DFT results

Calculations on the (101) surface plane of witherite (BaCO3) (terminated by 2 O, with BaC beneath, from the bulk band edges) with DFT-HSE06 yield an ionization potential of 6.23 eV. Calculations on a Ge1 Si1 Te3(10-10) slab [P-31m] (terminated by 2 Te, with Ge beneath) with r2SCAN+rVV10 yield a directionally averaged tensile surface stress of 0.3 N/m. With DFT-r2SCAN, we obtain for a stannite Cu2FeSnS4(101) slab (terminated by a half layer of Sn, with S beneath, from the bulk band edges) an electron affinity χ of 4.78 eV. With DFT-r2SCAN, we obtain for a Co2 Ga1 Zn1(112) slab [I4/mmm] (Co2 Ga1 Zn1-terminated, with Co2 Ga1 Zn1 beneath) a directionally averaged tensile surface stress of 2.1 N/m. Calculations on an interstitial H atom in As2 Be1 [C2/c] with r2SCAN with HSE06 band edges (remark: further charges may be stable) yield a trap level Et − Ev (+/-) of 0.66 eV and a trap depth Ec − Et (+/-) of 0.35 eV. With DFT-r2SCAN, we obtain for the (111) surface of LiRhIn2 [Fm-3m] (ending in half a plane of Li over In) an E_vac − EF of 3.60 eV. Calculations on a zinc-blende ZnO(100) slab (terminated by a half layer of Zn, with O beneath, from the bulk band edges) with DFT-HSE06 yield an electron affinity χ of 3.65 eV. In the lab, ZnO (phase not stated) shows an electron affinity of 4.1 eV (from conduction band level). Calculations on a cubic Laves phase ZrW2(110) slab (ZrW-terminated, with W beneath and, on the other side, W-terminated, with ZrW beneath) with DFT-r2SCAN yield a γ_avg of 3.19 J/m2 and an average tensile surface stress (τ11 + τ22)/2 of 2.6 N/m. With DFT-HSE06, we obtain for a stannite CuZn2InS4(110) slab (CuInS2-terminated, with S beneath, from the bulk band edges) an electron affinity χ of 3.92 eV. Calculations on interstitial H in kyanite (Al2SiO5) [P-1] (in the growth that favours it most) with r2SCAN with HSE06 band edges yield a formation energy at the VBM for charge state +1 of -2.05 eV and a formation energy at the VBM for charge state -1 of 7.73 eV. Calculations on an interstitial H atom complexed with a Cl substitutional on O in cuprite (Cu2O) with DFT-HSE06 yield a binding energy (Cl_O^• + H_i^• ⇌ (Cl_O–H_i)^••, positive if bound) of 0.14 eV, a binding energy (Cl_O^• + H_i^× ⇌ (Cl_O–H_i)^•, positive if bound) of 0.66 eV and a binding energy (Cl_O^× + H_i^× ⇌ (Cl_O–H_i)^×, positive if bound) of 1.66 eV. Calculations on a Fe substitutional on Mg in β-NaFeO2-type MgSiN2 with DFT-HSE06 yield a trap level Et − Ev (+/0) of 1.63 eV, a trap depth Ec − Et (+/0) of 3.90 eV, a trap level Et − Ev (0/-) of 4.50 eV and a trap depth Ec − Et (0/-) of 1.03 eV.